PtAl₂SnO₆ (space group R3) by r2SCAN => energy of formation -1.89 eV per atom
Cu₂CdSnTe₄ (space group Pmm2) by r2SCAN (remark: doubtful: it includes the strain energy of another functional's geometry) => energy of formation -0.25 eV per atom
HgS (space group R3m) by AM05 => energy of formation -0.14 eV per atom [measured: HgS (phase not stated): formation enthalpy -58.2 kJ/mol (298 K)]
Ti₂SSeTe₂ (space group R3m) by rVV10 => energy of formation -0.86 eV per atom
Ga₂Al₄N₃As₃ (space group P3m1) by PBEsol => energy of formation -0.36 eV per atom
C₁₄H₄I₆N₄ (space group P-1) by PET-MAD-S 1.6+D3(BJ) (machine-learned potential) => energy of formation 0.12 eV per atom
Rb₂MgIBr₃ (space group Immm) by r2SCAN => energy of formation -1.87 eV per atom
BaMnP (space group P4/nmm) by MS2 (remark: doubtful: it includes the strain energy of another functional's geometry) => energy of formation -0.69 eV per atom
CuGa₂Te₄ (space group Aem2) by PBEsol => energy of formation -0.20 eV per atom
C₂H₅F₆N₂Sb (space group P2₁/c) by PET-MAD-S 1.6+D3(BJ) (machine-learned potential) => energy of formation -1.26 eV per atom
La₂PdMgSb₂O₂ (space group P-4m2) by PBEsol => energy of formation -1.91 eV per atom
Fe₂Pt₅Ni₂Si (space group P4/mmm) by HSE06 (remark: doubtful: it includes the strain energy of another functional's geometry) => energy of formation -0.41 eV per atom
Fe3PtNi2 (space group Cmmm) by WC (remark: doubtful: it includes the strain energy of another functional's geometry) => energy of formation -0.11 eV per atom
Au₃Ni₄In₂ (space group C2/m) by r2SCAN => energy of formation -0.04 eV per atom
Cu2Al9 (space group P21/c) by SevenNet-0 (machine-learned potential) => energy of formation -0.07 eV per atom
CsRbK4Br6 (space group C2/m) by r2SCAN => energy of formation -2.08 eV per atom